At the r²SCAN+U level, Nd2CoPtO6 in P21/c, no. 14 shows a c_V(298 K) of 0.313 J/g·K. According to HSE06 + spin-orbit coupling, HgZnTe2 in Pmn21 has an undoped electrical conductivity over relaxation time along the a axis at 600 K of 0.0031 ×10¹⁸ per Ω m s, an undoped electrical conductivity over relaxation time along the a axis at 900 K of 0.055 ×10¹⁸ per Ω m s, a relaxation-time-normalized electrical conductivity of the undoped crystal parallel to the b axis at 600 K of 0.0028 ×10¹⁸ per Ω m s, a relaxation-time-normalized electrical conductivity of the undoped crystal parallel to the b axis at 900 K of 0.050 ×10¹⁸ per Ω m s, a ratio of c-axis electrical conductivity to relaxation time at 600 K without doping of 0.0027 ×10¹⁸ per Ω m s and a ratio of c-axis electrical conductivity to relaxation time at 900 K without doping of 0.048 ×10¹⁸ per Ω m s.